Simulation summary

RPBE run on Sb_5 on clean RuO2(110), best structure from the search, no reaction with the substrate (remark: the same calculation in r2SCAN+rVV10 missed its lab check; the program warned about an electronic state; the slab's magnetism may be an artefact) finished: energy to detach one atom as an isolated adatom = 0.63 eV
r2SCAN+rVV10 run on a 6-atom Pd cluster on W(110), with half a layer of O in threefold hollows (2×1), lowest form found, unreacted with the surface (remark: this method missed its lab check; a larger cell may hold a lower, longer shape; rests on an intact structure that is metastable against reacting with the surface; the flat form isn't level) finished: energy to detach one atom as an isolated adatom = 0.10 eV, energy to split into adsorbed clusters of 4 and 2 atoms = -0.30 eV, energy to split into adsorbed clusters of 3 and 3 atoms = -2.05 eV